Simulation summary

[PET-OMAD-S (machine-learned potential)] monoclinic Bi2In4Li2S3Se (No. 5): VRH shear modulus G = 11.62 GPa, Hill Young's modulus EH = 31.35 GPa, frequency of the highest optical mode at Γ in the computed cell = 374.9 1/cm, energy of mixing ΔE_mix (reference states: LiIn2BiSe2 and LiIn2BiS2, both in space group I-4m2) = 0.318 meV atom⁻¹, νH = 0.349, longitudinal wave velocity of the polycrystalline aggregate = 3.051 km/s
[SCAN+rVV10] monoclinic IrO4Y (No. 14) (remark: doubtful: it includes the strain energy of another functional's geometry): heat of formation = -2.2 eV per atom
[r²SCAN] monoclinic Li2NiO3 (No. 12), Pd_Ni, 1 of 12 replaced: calculated maximum gap around the Fermi energy = 1.420 eV, calculated E_gap (HOMO-LUMO) = 1.420 eV
[r²SCAN] cubic CdO (No. 225), As_Cd, 1 of 16 replaced: density of states within about 0.4 eV of the Fermi energy = 0.047 states/eV per atom
[GGA-PBEsol] tetragonal Ni8P (No. 139): compression modulus = 235 GPa
[WC] tetragonal AgGaTe2 (No. 122), Rh_Ag, 1 of 8 replaced (remark: doubtful: the moment doesn't fit the electron count, so bands are partly filled on this k-mesh): total magnetic moment per cell = 1.181 Bohr magnetons, largest on-site spin moment = 0.550 Bohr magnetons
[GGA-PBEsol] orthorhombic B4Ca2NiRh4 (No. 69), Co_Rh (site 1 of 2), 1 of 12 replaced (remark: doubtful: the average over energy may be far from the value at the Fermi level itself, and can even change the other way): density of states within about 0.4 eV of the Fermi energy = 0.218 states/eV per atom
[r²SCAN] LaCoGeN (P4/nmm), (100) surface, 5.7 Å film: average nearest-neighbor distance ⟨dNN⟩ = 2.076 angstrom, extent of the slab's atomic coordinates along the surface normal = 4.191 angstrom, closest atom–atom distance = 1.872 angstrom
[HISS] hexagonal CuKTe(11-20) surface (No. 187), 11.0 Å slab: conduction band minimum below the vacuum level = 2.3 eV
[PET-MAD-S 1.6 (machine-learned potential)] Pt2AuGa2 (P4/mbm): mean atomic volume = 16 Å3/atom
[r²SCAN] cubic Cs2F6NaW (No. 225), Vac_Cs⁰, 30 atoms/cell (remark: doubtful: the average over energy may be far from the value at the Fermi level itself, and can even change the other way): density of states within about 0.4 eV of the Fermi energy = 0.866 states/eV per atom
[r²SCAN] rhombohedral BrF6Rb(11-20) surface (No. 166), 7.8 Å slab: VBM depth below vacuum = 8.6 eV